DFT results

formula; symmetry; theory; result
KC₃O₄N₃; #12; r²SCAN; "first-neighbor distance r(O–N) 1.24 angstrom; first-neighbor distance r(C–N) 1.34 angstrom; shortest C–C bond length 1.42 angstrom; first-neighbor distance r(K–O) 2.82 angstrom"
CdHF₃; #14; r²SCAN; "first-neighbor distance r(H–F) 1.02 angstrom; first-neighbor distance r(Cd–F) 2.22 angstrom"
HNO3; P21/c; r²SCAN+rVV10; "first-neighbor distance r(H–O) 1.01 angstrom; first-neighbor distance r(N–O) 1.21 angstrom"
Cs₂RbAs₂; #15; r²SCAN+rVV10; "shortest As–As bond length 2.39 angstrom; first-neighbor distance r(Rb–As) 3.57 angstrom; first-neighbor distance r(Cs–As) 3.65 angstrom"